First-principles data

[r2SCAN meta-GGA] trigonal MoW2Se3Te3 in P3m1, #156: DOS near EF (about ±0.2 eV) = 0.338 states/eV per atom
[r2SCAN meta-GGA] orthorhombic Mo2Co5Ni in Amm2, #38: DOS near EF (about ±0.2 eV) = 0.668 states/eV per atom, spin polarization near the Fermi level = 23.06 %, largest single-site spin moment (m_max) = 1.004 Bohr magnetons
[HISS] hexagonal Nb4Cu3 in P6/mmm, #191: DOS near EF (about ±0.2 eV) = 0.645 states/eV per atom, Hill shear modulus = 69.79 GPa, Hill-averaged Young's modulus = 185.1 GPa, C11 = 267.5 GPa, C12 = 160.8 GPa, C13 = 98.20 GPa
[r2SCAN meta-GGA] 211 MAX phase V2AlC: DOS near EF (about ±0.2 eV) = 0.542 states/eV per atom
[HSEsol] cubic WZn7 in Fm-3m, #225: DOS near EF (about ±0.2 eV) = 0.182 states/eV per atom
[optB88-vdW] orthorhombic AuLi2 in Immm, #71 (remark: doubtful: it relaxed to a cell whose proportions differ from the given one's by over 8%): DOS near EF (about ±0.2 eV) = 0.341 states/eV per atom, mean Fermi speed = 7.864 10⁵ m/s
[r2SCAN meta-GGA] Al4BN4As in R3m, at 1 GPa: DOS near EF (about ±0.2 eV) = 0.073 states/eV per atom
[r2SCAN meta-GGA] tetragonal PbGe3 in P-4m2, #115, lattice fixed to that of SnGe3: DOS near EF (about ±0.2 eV) = 0.057 states/eV per atom
[HSE06 hybrid DFT] monoclinic Y3Sc3C2 in C2, #5: DOS near EF (about ±0.2 eV) = 0.864 states/eV per atom
[vdW-DF2] tetragonal YSc2AlC in P4/mmm, #123: DOS near EF (about ±0.2 eV) = 0.262 states/eV per atom, Hill shear modulus = 66.68 GPa, Hill-averaged Young's modulus = 158.3 GPa, C11 = 175.9 GPa, C12 = 48.09 GPa, C13 = 30.59 GPa
[PBEsol+SOC] HfSeTe in P3m1: DOS near EF (about ±0.2 eV) = 0.225 states/eV per atom
[r2SCAN meta-GGA] orthorhombic WTi in Cmm2, #35, lattice fixed to that of WMo: DOS near EF (about ±0.2 eV) = 1.261 states/eV per atom